DFT results

VFePd2 (P4/mmm) by DFT (r2SCAN) → ρλ along the worst axis 18.1 ×10⁻¹⁶ Ω m², spin polarization of the current -14 %